DFT results

compound & space group & case & functional & remark & result & measured \\
\hline
SrAg$_2$GeSi & I4mm & - & DFT (PBEsol) & - & N(E) within ~0.4 eV of E$_F$ 0.311 states/eV per atom & - \\
cesium bromide & P6$_3$/mmc & (11$\bar{2}$0)-oriented surface, 12.4 Å slab & HSE12 & - & theoretical minimum direct band gap 4.984 eV & bulk CsBr (Pm-3m): band gap 7.18 eV \\
potassium tetrafluoroargentate(III) & I4/mcm & Vac$_\text{Ag}^{×}$, supercell size: 24 atoms & PBEsol+D3(BJ) & - & total magnetic moment per cell 2.997 Bohr magnetons; maximum local spin moment 0.546 Bohr magnetons & - \\
Ga$_2$AlB$_5$N$_8$ & Pm & Vac$_\text{B}^{×}$ (site 2 of 5), supercell size: 32 atoms & DFT (PBEsol) & doubtful: the moment doesn't fit the electron count, so bands are partly filled on this k-mesh & total magnetic moment per cell 1.138 Bohr magnetons; maximum local spin moment 0.315 Bohr magnetons & - \\
Hf$_4$GaGeC$_2$ & P$\bar{6}$m2 & - & MACE-MPA-0 (machine-learned potential) & - & B$_0$ 147 GPa & - \\
In3Ga5P8 & Amm2 & Sn substituting for P (site 1 of 5), 1 in 16 & DFT-LDA & - & theoretical HOMO-LUMO gap 0.000 eV & - \\
Pd$_6$Cu$_3$AgSb$_2$ (palladium copper silver antimonide) & Cm & - & r2SCAN meta-GGA & doubtful: it includes the strain energy of another functional's geometry & enthalpy of formation -0.2 eV/atom & - \\
Zr$_2$BTe & P6$_3$/mmc & - & DFT (PBEsol) & - & enthalpy of formation -0.9 eV/atom & - \\
YAsO & Imm2 & (100)-oriented surface, 3.9 Å slab & DFT (PBEsol) & - & E$_{vac}$ − E$_{CBM}$ 3.6 eV & - \\
Mg$_2$CuInS$_4$ (magnesium copper indium sulfide) & I$\bar{4}$2m & Bi$_\text{S}$, 1 out of 16 & HSE06 hybrid DFT & doubtful: it includes the strain energy of another functional's geometry & energy of substitution 3.6 eV & - \\
TaIr7 & Fm-3m & - & r2SCAN+SOC & - & N(E) within ~0.4 eV of E$_F$ 0.718 states/eV per atom & - \\
Sr$_2$CaP$_2$O$_8$ & R$\bar{3}$m & - & r2SCAN0 & - & theoretical E$_{gap}$ 8.6 eV & - \\
ScPdCuSn & F-43m & (110) surface, 9.1 Å film & HSE06 hybrid DFT & - & E$_{vac}$ − E$_F$ 4.2 eV & - \\
MgCd2HgTe4 & - & (11-20) film, about 9 Å thick, with S for the outermost Te & HSEsol & - & theoretical E$_{gap}$ 1.7 eV & - \\
Mg-Ta-Zn-Sn compound MgTaZnSn & P$\bar{1}$ & - & HSE06 hybrid DFT & - & theoretical E$_{gap}$ 0.0 eV & - \\
Sr$_3$CaSn$_2$O$_8$ (strontium calcium tin oxide) & Amm2 & - & r2SCAN meta-GGA & - & effective mass of electrons 0.37 m₀ & - \\
Sc3RhGa2 & P4/mmm & (110) surface, 9.3 Å film & vdW-DF3-opt1 & doubtful: it includes the strain energy of another functional's geometry & specific surface energy 1.5 J/m2 & - \\
GeRhTe$_3$ & R$\bar{3}$ & - & rVV10 & doubtful: it relaxed to a cell whose proportions differ from the given one's by over 8% & minimum optical phonon frequency ω$_{min}$ at the Γ point (imaginary modes negative) 39.73 cm^-1 & - \\
CrZnSF$_5$ & P1 & Al$_\text{Zn}$ (4-fold site), 1 out of 4 & r2SCAN meta-GGA & - & a-axis lattice constant 6.132 Å; cell length b 6.853 Å; cell length c 7.049 Å; ⟨d⟩ from the doped site to its 4 NNs 1.787 Å; ΔV$_{atom}$/V$_{atom}$ -0.775 % & - \\
Cd$_2$SnS$_2$Se & P3m1 & - & r2SCAN meta-GGA & - & enthalpy of formation -0.6 eV/atom & - \\
Ba3Mn2CoO9 & R3m & neutral Ba vacancy (site 1 of 3), 30-atom cell & HSE06 hybrid DFT & - & total magnetic moment per cell 4 Bohr magnetons; maximum local spin moment 2.727 Bohr magnetons & - \\
Hf$_4$TiSSe$_9$ & - & isolated sheet & rSCAN & - & ionisation energy 6.0 eV & - \\
Ta-W-Mo compound TaW$_2$Mo$_4$ & Cm & (010)-oriented surface, 7.9 Å slab & HSE06 hybrid DFT & - & N(E) within ~0.2 eV of E$_F$ 0.696 states/eV per atom & - \\
HgSbP & P3m1 & - & EV93 & - & theoretical E$_{gap}$ 0.0 eV & - \\
Ru2ZnAl3 & P4/mmm & Ag substituting for Zn, 1 in 4 & r2SCAN+SOC & doubtful & N(E) within ~0.4 eV of E$_F$ 0.288 states/eV per atom & - \\
Co2Ga2Ge & P-3m1 & Tl substituting for Ga, 1 in 12 & MACE-MPA-0 (machine-learned potential) & - & energy of substitution 1.6 eV & - \\
Ba-Pd-Zn compound Ba$_4$PdZn$_3$ & Pmm2 & - & r2SCAN+SOC & - & N(E) within ~0.4 eV of E$_F$ 0.829 states/eV per atom & - \\
Mg-Zr-Pt compound Mg$_3$ZrPt$_2$ & Pmc2$_1$ & - & HSE06 hybrid DFT & doubtful: it includes the strain energy of another functional's geometry & enthalpy of formation -0.8 eV/atom & - \\
Na$_3$Sr$_3$Sb$_2$Bi & P$\bar{6}$2m & (10$\bar{1}$0)-oriented surface, 21.3 Å slab & HSEsol+SOC & - & E$_{vac}$ − E$_{CBM}$ 2.2 eV & - \\
In$_5$NP$_4$ & R3m & (11$\bar{2}$0)-oriented surface, 4.0 Å slab & r2SCAN+D3(BJ)-ATM & - & E$_{vac}$ − E$_{CBM}$ 3.7 eV & - \\
μ-Ta$_6$Co$_7$ & - & (10$\bar{1}$1)-oriented surface, 12.3 Å slab & N12 & - & N(E) within ~0.2 eV of E$_F$ 1.289 states/eV per atom & - \\
Hg$_2$Zn$_2$S$_3$Te & Pm & Ga$_\text{Zn}$ (site 2 of 4), 1 out of 8 & HSE06 hybrid DFT & doubtful: it includes the strain energy of another functional's geometry & energy of substitution 1.0 eV & - \\